Simulation summary

Q: What does a dielectric-dependent hybrid + SOC give for β-Al0.75In0.25GaO3/β-Al0.5Ga1.5O3 on β-Ga2O3(001) (remark: this method failed a lab check: barrier for holes)?
A: The valence band offset ΔEv (positive if lower in the second layer) is -0.0538 eV.

Task: estimate the HSE06 + SOC result for the In₀.₁₂₅Al₀.₅₆₂₅Ga₀.₃₁₂₅N/InₓGa₁₋ₓN (x = 0.1875) heterojunction, pseudomorphic on ZnO(0001) (remark: this method failed a lab check: barrier for holes).
Answer: valence band offset ΔEv (positive if lower in the second layer) -0.459 eV

Task: estimate the HSE06 + SOC result for the InP/ZnSe heterojunction, pseudomorphic on ZnSe₀.₇₅Te₀.₂₅(110).
Answer: valence band offset ΔEv (positive if lower in the second layer) 0.546 eV, calculated Eg(first layer) 1.43 eV and calculated Eg(second layer) 2.11 eV

Q: What does HSE06 + SOC give for the InP/Hg₀.₁₂₅Cd₀.₇₅Mg₀.₁₂₅S heterojunction, pseudomorphic on InP(110)?
A: The valence band offset ΔEv (positive if lower in the second layer) is 0.861 eV, the calculated Eg(first layer) is 1.38 eV and the calculated Eg(second layer) is 2.02 eV.

Q: What does HSE06 + SOC give for Al0.1875Ga0.8125N/In0.125Al0.5Ga0.375N on Al0.1875Ga0.8125N(0001) (remark: this method failed a lab check: barrier for holes)?
A: The valence band offset ΔEv (positive if lower in the second layer) is -0.0187 eV.

Task: estimate the a dielectric-dependent hybrid + SOC result for the SrZrO₃/KₓNa₁₋ₓSbO₃ (x = 0.5) heterojunction, pseudomorphic on KTaO₃(001).
Answer: valence band offset ΔEv (positive if lower in the second layer) 0.0553 eV, calculated Eg(first layer) 5.90 eV and calculated Eg(second layer) 1.95 eV

Task: estimate the a dielectric-dependent hybrid + SOC result for the KₓNa₁₋ₓTaO₃ (x = 0.5)/LaAlₓY₁₋ₓO₃ (x = 0.75) heterojunction, pseudomorphic on SrTiO₃(001).
Answer: valence band offset ΔEv (positive if lower in the second layer) -0.164 eV, calculated Eg(first layer) 4.01 eV and calculated Eg(second layer) 6.40 eV

Q: What does a dielectric-dependent hybrid + SOC give for the YScO₃/CaHfO₃ heterojunction, pseudomorphic on KTaO₃(001)?
A: The valence band offset ΔEv (positive if lower in the second layer) is 0.552 eV, the calculated Eg(first layer) is 6.53 eV and the calculated Eg(second layer) is 6.70 eV.